crystal & symmetry & functional & remark & result \\
\hline
HgWO4 & C2/c & r2SCAN meta-GGA & - & shear modulus 36 GPa; Young modulus 94 GPa \\
Ag2CuNbTe4 & P-42m & r2SCAN+rVV10 & - & K0 28 GPa \\
Ni2HfSb & P63/mmc & r2SCAN meta-GGA & - & heat of formation -0.54 eV/atom \\
Sc2Mn3Cu9As7 & P-6 & r2SCAN meta-GGA & the magnetic order is undecided & largest local moment 4.10 μ_B; saturation magnetisation μ_0M_s 0.00 T; absolute spin polarisation at the Fermi level 0.00 %; magnetic energy difference ΔE = E_other − EFM (lowest-energy other order) -120 meV per magnetic atom \\